DFT results

At the SevenNet-l3i5 (machine-learned potential) level, Cu3TmBa2O6 in P4/mmm shows a C44 of 22.12 GPa, a ν (Hill average) of 0.308, a longitudinal sound velocity vl (polycrystalline) of 4.628 km/s, a speed of sound (shear waves, polycrystal) of 2.438 km/s and a θD^el of 328.2 K. At the DFT (r2SCAN) level, a (001)-oriented Pd2Mg4Ca surface in P4_2/mnm (11.0 Å film) shows an average nearest-neighbor distance of 2.717 Å, a slab thickness between the outermost nuclei of 8.848 Å and a minimum nearest-neighbour distance of 2.607 Å. According to DFT-PBEsol, CdK2Cs2As2 in R-3m has an electron effective mass m* of 0.27 m_e. According to PET-OMat-S (machine-learned potential), Ga substituting for In (site 1 of 3) in Y2PdIn8 in P4/mmm (1 in 24) has a substitution energy of -0.02 eV. At the DFT (r2SCAN) level, Ca substituting for Ba in trigonal BaSi2 in P-3m1 (5.56% Ca) shows a density of states within about 0.4 eV of the Fermi energy of 0.286 states/eV per atom. At the DFT-PBEsol level, IrAsTe in P2_1/c (remark: doubtful: the gap is so narrow that the bands may be crossed or inverted) shows a calculated bandgap of 0.13 eV. At the DFT-PBEsol level, GaCo6Ta in P4/mmm shows a density of states within about 0.4 eV of the Fermi energy of 1.294 states/eV per atom, a largest atomic spin magnetic moment of 1.418 Bohr magnetons, a magnetocrystalline anisotropy energy (MAE, easy axis positive) of 0.006 meV/atom, a volumetric magnetocrystalline anisotropy Kmc (positive for easy axis, negative for easy plane) of 0.092 MJ/m³ and an orbital magnetic moment μL of the most magnetic species of 0.057 Bohr magnetons. At the r²SCAN+rVV10 level, the (100) surface of LaPdNiSb2 in P4/nmm (9.1 Å film) shows a surface formation energy of 1.08 J/m^2.